Compound  Space group  System  Theory  Remark  Result
NiAl  R-3m  -  LDA (VWN)  -  density of states within about 0.2 eV of the Fermi energy 0.388 states/eV per atom; ⟨vF⟩ 6.496 10⁵ m/s
Nb (niobium)  Im-3m, #229  -  DFT-PBEsol  -  density of states within about 0.2 eV of the Fermi energy 1.482 states/eV per atom; ⟨vF⟩ 5.728 10⁵ m/s
MnSb4(1 1 0) surface  C2/m, #12  7.9 Å film  DFT-PBE  -  density of states within about 0.2 eV of the Fermi energy 0.547 states/eV per atom; spin polarisation near the Fermi level 10.15 %; maximum atom-resolved spin moment 3.426 μ_B
TiVGe4(1 1 0) surface  F222, #22  6.4 Å film  DFT-PBEsol  -  density of states within about 0.2 eV of the Fermi energy 0.601 states/eV per atom
B33 ZrNi  Cmcm  (010) surface, 14.8 Å film  DFT (r2SCAN)  -  density of states within about 0.2 eV of the Fermi energy 0.738 states/eV per atom
TiMoC2(11-20) surface  R-3m, #166  7.6 Å film  DFT (r2SCAN)  -  density of states within about 0.2 eV of the Fermi energy 0.536 states/eV per atom
TaRu2Al  P4/mmm  (110) surface, 6.5 Å film  DFT (LDA)  -  density of states within about 0.2 eV of the Fermi energy 0.759 states/eV per atom
NbPS(0 0 1) surface  Immm, #71  18.0 Å film  DFT (r2SCAN)  -  density of states within about 0.2 eV of the Fermi energy 0.392 states/eV per atom
HfWCo(1 1 0) surface  Fmmm, #69  4.3 Å film  DFT-PBEsol  -  density of states within about 0.2 eV of the Fermi energy 1.292 states/eV per atom
NbWTe4  Pmn21, #31  freestanding sheet, 2 layers  PBE+D3(BJ)  -  density of states within about 0.2 eV of the Fermi energy 0.394 states/eV per atom
HfZr2N3(10-10) surface  P-3m1, #164  11.1 Å film  rev-vdW-DF2  -  density of states within about 0.2 eV of the Fermi energy 0.393 states/eV per atom
Sc3CoC4  Immm  (100) surface, 5.1 Å film  DFT (LDA)  -  density of states within about 0.2 eV of the Fermi energy 0.931 states/eV per atom
CdGeSe3  R3m  sheet, 1 layer  DFT (r2SCAN)  -  density of states within about 0.2 eV of the Fermi energy 0.498 states/eV per atom
GaAl(1 0 0) surface  Aem2, #39  4.6 Å film  DFT-PBEsol  -  density of states within about 0.2 eV of the Fermi energy 0.493 states/eV per atom
NiO (nickel oxide)  Fm-3m, #225  (1 1 0) slab, 7.2 Å film  DFT (LDA)  doubtful  density of states within about 0.2 eV of the Fermi energy 1.006 states/eV per atom
SnSi2(1 1 0) surface  I4/mmm, #139  11.8 Å film  PW91+SOC  doubtful: the k-mesh, or the interpolation on it, may be too coarse  density of states within about 0.2 eV of the Fermi energy 0.427 states/eV per atom